Calculated properties

Within HSE06, Ti<sub>Hf</sub> in m-hafnium dioxide (charge +1, spin 1/2, about C1 symmetry, nucleus: O with 3 Hf at 2.03 to 2.15 Å, 2.73 Å from the atom with the most spin) is found to have a spin-up minus spin-down p occupation in the atom's PAW sphere of 0.035 electrons. a free-standing (211) film of 5 cation layers cut from antipolar orthorhombic (Pbca) Hf0.5Zr0.5O2 (indexed on a 10.0 × 5.2 × 5.1 Å cell, Hf and Zr in alternate planes, bare) was studied in PBEsol on r2SCAN+rVV10 geometries (remark: not checked against measurements), where its surface formation energy (mean of both faces) equals 1.24 J m-2, its relative energy ΔE referenced to monoclinic P21/c bulk equals 391.0 meV per cation, its polymorph energy of the bulk from which the slab was cut, measured from the monoclinic (P21/c) bulk equals 40.9 meV per cation and its absolute vacuum-level difference between the two surfaces equals 0.04 eV. Ta((CH3)3CN)(N(CH3)2)(NH3) adsorbed on N-terminated ε-TaN(10-11) was studied in optB88-vdW//rev-vdW-DF2 (remark: the same calculation in rev-vdW-DF2 missed its lab check), where its formation energy relative to Ta(s), CH<sub>4</sub>(g), NH<sub>3</sub>(g) and H<sub>2</sub>(g) equals -0.05 eV. Ti on Al's site in YAl3N4 (space group Cm) (an ordered alloy, on the 2a site with 4 N neighbours at a mean 1.95 Å, with the pure elements as reservoirs) was studied in r2SCAN with HSE06 band edges (remark: not checked against measurements), where its defect formation energy with E<sub>F</sub> halfway between the VBM and CBM equals -0.89 eV and its stable charge state q at midgap E<sub>F</sub> equals 1 e. Within B2GP-PLYP-D3(BJ)//ωB97X-D3(BJ), Sc(NH<sub>2</sub>)<sub>3</sub>(g) dissociating to Sc(NH<sub>2</sub>)<sub>2</sub>(g) and NH<sub>2</sub>(g) (remark: not checked against measurements) is found to have an energy required to break the bond at T = 0 K of 4.37 eV. Within HSE06 on r2SCAN+rVV10 geometries, monoclinic ZrO<sub>2</sub> (P21/c) containing V substituents at 12.5% of cation sites, with charge neutrality kept by cation vacancies at 3.12% of cation sites (stress-free, one quasi-random Zr27V4O64 cell) (remark: not checked against measurements) is found to have an energy of the highest filled state with respect to the polar Pca2_1 phase's, with the anions as the alignment reference of -0.05 eV and a lowest unoccupied level relative to that of the polar Pca21 phase, aligned at the anions of 0.03 eV. Within scalar-relativistic MP2, an isolated pair of neutral He and Lu atoms (lowest electronic state found, relative to the separate atoms) (remark: not checked against measurements; less sure, as one determinant describes the pair poorly) is found to have an interaction potential at an internuclear distance of 3 Å of 0.156 eV. the second intermediate in the aqueous cleavage of the Si-As bond of Si(OH)3-AsH2 (a cluster model of arsenic-doped silicon) by F⁻ (3 further explicit waters, etchant at 1 mol/L, associative path; at this point: with the bond broken and a new group on the center) was studied in ωB97M-V/SMD//B3LYP-D4, where its IAO charge on the central Si atom equals 1.99 e, its IAO charge on the leaving As equals -0.63 e and its Wiberg bond order (WBO) of the new silicon–fluorine bond equals 0.60.